H$_{3}$PO$_{4}$-assisted Si(NHSiH$_{3}$)$_{2}$(OH)-NHSiH$_{3}$ + H2O reaction (aqueous Si–N cleavage, silicon nitride cluster model), 3 additional explicit H₂O, etchant at 1 mol L⁻¹, associative reaction path; ωB97M-V/SMD//B3LYP-D4 (remark: this method missed its lab check; the change with temperature is unreliable; ωB97M-V's Si-N barriers are far below those from measured etch rates); Gibbs energy barrier at 80 °C (largest rise from the reactants or any minimum reached first) 67.0 kJ/mol; log10 of the Eyring rate per bond in s⁻¹ (80 °C, 1 mol/L of etchant) 3.0; Gibbs energy barrier at 160 °C (largest rise from the reactants or any minimum reached first) 85.7 kJ/mol; log10 of the Eyring rate per bond in s⁻¹ (160 °C, 1 mol/L of etchant) 2.6
H$_{3}$O⁺-assisted cleavage of the Si–N bond of Si(NH$_{2}$)(OH)$_{2}$-NHSiH$_{3}$ (a Si3N4 model cluster) by HF in water, 3 extra explicit H2O, [preassociated etchant] = 1 M, associative mechanism; ωB97M-V/SMD//B3LYP-D4 (remark: this method missed its lab check; the change with temperature is unreliable; probably overstates the barrier, as another protonated group would leave first; rough, as its top isn't a saddle; ωB97M-V's Si-N barriers are far below those from measured etch rates); Gibbs energy barrier at 80 °C (largest rise from the reactants or any minimum reached first) 23.0 kJ/mol; log10 of the Eyring rate per bond in s⁻¹ (80 °C, 1 mol/L of preassociated etchant) 9.5
boron–fluorine bond rupture by water in [B(OH)$_{3}$–F]⁻(aq), 3 further explicit waters, in pure water, dissociative path; ωB97M-V/SMD//B3LYP-D4 (remark: this method missed its lab check; the change with temperature is unreliable); Gibbs energy barrier at 80 °C (largest rise from the reactants or any minimum reached first) 50.3 kJ/mol; log10 of the Eyring rate per bond in s⁻¹ (80 °C, in pure water) 5.4; Gibbs energy barrier at 160 °C (largest rise from the reactants or any minimum reached first) 63.5 kJ/mol; log10 of the Eyring rate per bond in s⁻¹ (160 °C, in pure water) 5.3
breaking of the Ge-Si bond in a cluster model of SiGe, GeH(GeH$_{3}$)(SiH$_{3}$)-SiH$_{3}$, on reaction with HF in the aqueous phase, with 3 extra water molecules treated explicitly, 1 mol L⁻¹ etchant, direct pathway involving no adduct; ωB97M-V/SMD//B3LYP-D4 (remark: this method missed its lab check; the change with temperature is unreliable; ωB97M-V's barriers for Ge and SiGe are far above those from measured etch rates); Gibbs energy barrier at 80 °C (largest rise from the reactants or any minimum reached first) 186.8 kJ/mol; log10 of the Eyring rate per bond in s⁻¹ (80 °C, 1 mol/L of etchant) -14.8
Hf-O bond-breaking reaction in wet etching of Hf silicate by aqueous HCl (cluster model HfF$_{3}$-OSi(OH)$_{3}$), 3 additional explicit water molecules, 1 M preassociated etchant, incoming ligand binds to the metal first; ωB97M-V/SMD//B3LYP-D4 (remark: this method missed its lab check; the change with temperature is unreliable; the metal has fewer neighbors than in many solids, so may react far more easily than its film; the metal may hold too few waters; ωB97M-V's barriers on metals are below measured ones; forms with a further bridge, which can be much lower, were left out); Gibbs energy barrier at 80 °C (largest rise from the reactants or any minimum reached first) 24.6 kJ/mol; log10 of the Eyring rate per bond in s⁻¹ (80 °C, 1 mol/L of preassociated etchant) 9.2
aqueous cleavage of the Si-O bond of Si(OH)-O at a corner of the prism Si6O9, on the edge between its two triangles, whose other corners bear H (a cluster model of SiO2) by HF with H3O⁺, 3 extra explicit H2O, [preassociated etchant] = 1 M, associative mechanism; ωB97M-V/SMD//B3LYP-D4 (remark: this method missed its lab check; the change with temperature is unreliable); Gibbs energy barrier at 80 °C (largest rise from the reactants or any minimum reached first) 80.5 kJ/mol; log10 of the Eyring rate per bond in s⁻¹ (80 °C, 1 mol/L of preassociated etchant) 1.0
the aqueous cleavage of the Si-O bond of Si(CH3)(OH)2-OSiH3 (a cluster model of a low-k organosilicate) by H2F3⁻, 3 further explicit waters, etchant at 1 mol/L, associative path; ωB97M-V/SMD//B3LYP-D4 (remark: this method missed its lab check; the change with temperature is unreliable); Gibbs energy barrier at 80 °C (largest rise from the reactants or any minimum reached first) 62.3 kJ/mol; log10 of the Eyring rate per bond in s⁻¹ (80 °C, 1 mol/L of etchant) 3.7
the aqueous cleavage of the Si-N bond of Si(NHSiH3)2F-NHSiH3 (a cluster model of silicon nitride) by water (helped by F⁻), 3 further explicit waters, etchant at 1 mol/L, associative path; ωB97M-V/SMD//B3LYP-D4 (remark: this method missed its lab check; the change with temperature is unreliable; ωB97M-V's Si-N barriers are far below those from measured etch rates); Gibbs energy barrier at 80 °C (largest rise from the reactants or any minimum reached first) 72.7 kJ/mol; log10 of the Eyring rate per bond in s⁻¹ (80 °C, 1 mol/L of etchant) 2.1